Task: estimate the HSEsol result for a (11-20)-oriented surface of strontium palladium copper arsenide (Sr2PdCuAs2) (P-6m2) (4.2 Å thick) (remark: doubtful: it includes the strain energy of another functional's geometry).
Answer: surface energy σ 1.0 J/m2

Task: estimate the GGA-PBEsol result for the (010) surface of BaSn2Te3 (P-1) (7.0 Å film).
Answer: surface energy σ 0.5 J/m2

Q: What does MS-PBEl give for a (110)-oriented surface of Ca2Mg3La intermetallic (P4/mmm) (11.0 Å thick) (remark: doubtful: it includes the strain energy of another functional's geometry)?
A: The surface energy σ is 0.6 J/m2.

Task: estimate the HSE result for a (100)-oriented surface of ZrMo4 intermetallic (I4/m) (3.6 Å thick) (remark: doubtful: it includes the strain energy of another functional's geometry).
Answer: surface energy σ 2.8 J/m2

Task: estimate the vdW-DF3-opt2 result for the (100) surface of CdHg2Zn2Te5 (C2) (20.0 Å film) (remark: doubtful: it includes the strain energy of another functional's geometry).
Answer: surface energy σ 0.5 J/m2

Q: What does r²SCAN give for a (010)-oriented surface of RbHgF2Br (P2_1/m) (4.8 Å thick)?
A: The surface energy σ is 0.2 J/m2.

Task: estimate the GGA-PBEsol result for a (100)-oriented surface of calcium gold copper germanide (CaAuCuGe2) (I-4m2) (8.5 Å thick).
Answer: surface energy σ 1.0 J/m2

Q: What does TPSS give for a (010)-oriented surface of SrCO3 (strontium carbonate) (P2_1/m) (7.6 Å thick) (remark: doubtful: it includes the strain energy of another functional's geometry)?
A: The surface energy σ is 0.6 J/m2.

Q: What does HSE give for a (110)-oriented surface of CaYPt2 intermetallic (Fm-3m) (9.7 Å thick) (remark: doubtful: it includes the strain energy of another functional's geometry)?
A: The surface energy σ is 0.9 J/m2.

Q: What does GGA-PBEsol give for the (100) surface of Ca2Ag3In2 (C2/m) (10.2 Å film) (remark: doubtful: this method may have relaxed the cell to another structure than the given one)?
A: The surface energy σ is 0.7 J/m2.

Task: estimate the DFT-LDA result for a (100)-oriented surface of orthorhombic perovskite lanthanum yttrium oxide (12.1 Å thick) (remark: doubtful: it includes the strain energy of another functional's geometry).
Answer: surface energy σ 1.2 J/m2

Q: What does SCAN+rVV10 give for a (001)-oriented surface of NaHF2 (sodium bifluoride) (Pnnm) (8.6 Å thick) (remark: doubtful: it includes the strain energy of another functional's geometry)?
A: The surface energy σ is 0.4 J/m2.

Q: What does MACE-MPA-0 (machine-learned potential) give for a (10-10)-oriented surface of C14 Laves phase GdOs2 (4.6 Å thick)?
A: The surface energy σ is 1.7 J/m2.

Q: What does PET-OMAD-S (machine-learned potential) give for a (001)-oriented surface of Ta6WMo5 intermetallic (Immm) (20.3 Å thick)?
A: The surface energy σ is 2.9 J/m2.

Q: What does PET-MAD-S 1.6 (machine-learned potential) give for a (100)-oriented surface of SrRhGa3 intermetallic (I4mm) (8.7 Å thick)?
A: The surface energy σ is 0.9 J/m2.

Q: What does MACE-MPA-0 (machine-learned potential) give for a (110)-oriented surface of scandium zinc nitride (Sc3ZnN) (Cmcm) (12.5 Å thick)?
A: The surface energy σ is 1.4 J/m2.

Task: estimate the PET-OMat-S (machine-learned potential) result for a (110)-oriented surface of Hf3Co2Cu intermetallic (P4/mmm) (4.4 Å thick).
Answer: surface energy σ 1.4 J/m2

Q: What does GGA-PBEsol give for a (11-20)-oriented surface of potassium gadolinium sulfide (KGdS2) (R-3m) (6.1 Å thick)?
A: The surface energy σ is 0.8 J/m2.

Q: What does GGA-PBEsol give for a (0001)-oriented surface of Mg2ScPd2 intermetallic (P-3m1) (11.0 Å thick)?
A: The surface energy σ is 0.8 J/m2.

Task: estimate the GGA-PBEsol result for a (101)-oriented surface of La2Ni2Ag intermetallic (P4/mbm) (6.8 Å thick).
Answer: surface energy σ 1.2 J/m2

Task: estimate the r²SCAN+rVV10 result for a (100)-oriented surface of scandium nickel germanide (ScNi2Ge2) (I4/mmm) (5.8 Å thick) (remark: doubtful: it includes the strain energy of another functional's geometry).
Answer: surface energy σ 1.9 J/m2

Q: What does SCAN+rVV10 give for the (010) surface of Ga5PAs3Sb (Imm2) (4.0 Å film) (remark: doubtful: it includes the strain energy of another functional's geometry)?
A: The surface energy σ is 0.6 J/m2.

Task: estimate the r²SCAN result for a (010)-oriented surface of Ni2B (dinickel boride) (Pnma) (9.6 Å thick).
Answer: surface energy σ 2.5 J/m2

Task: estimate the r²SCAN result for a (110)-oriented surface of Nb2FePd intermetallic (P4/mmm) (6.0 Å thick).
Answer: surface energy σ 2.2 J/m2

Q: What does r²SCAN+rVV10 give for the (11-20) surface of In3AlN4 (R-3m) (4.8 Å film)?
A: The surface energy σ is 2.3 J/m2.

Task: estimate the r²SCAN result for a (110)-oriented surface of RuCoCu2 intermetallic (P4/mmm) (5.3 Å thick) (remark: doubtful: the cell isn't fully relaxed).
Answer: surface energy σ 2.1 J/m2

Task: estimate the r²SCAN result for a (100)-oriented surface of IrRhNi2 intermetallic (I-4m2) (3.6 Å thick).
Answer: surface energy σ 2.6 J/m2

Q: What does r²SCAN+SOC give for a (10-10)-oriented surface of ScAuIn intermetallic (P-62m) (11.0 Å thick) (remark: doubtful: it includes the strain energy of another functional's geometry)?
A: The surface energy σ is 1.4 J/m2.

Task: estimate the GGA-PBEsol result for the (101) surface of MoRh3Zn2 (P4/mmm) (10.9 Å film).
Answer: surface energy σ 2.4 J/m2

Task: estimate the GGA-PBEsol result for a (0001)-oriented surface of Ag2CuAl2 intermetallic (R-3m) (10.7 Å thick).
Answer: surface energy σ 1.1 J/m2

Task: estimate the MACE-MPA-0 (machine-learned potential) result for a (001)-oriented surface of calcium vanadium nitride (Ca3VN3) (Cmcm) (5.0 Å thick).
Answer: surface energy σ 0.7 J/m2

Task: estimate the vdW-DF-cx result for a (001)-oriented surface of V2RhPd2 intermetallic (I4/mmm) (9.4 Å thick) (remark: doubtful: it includes the strain energy of another functional's geometry).
Answer: surface energy σ 1.7 J/m2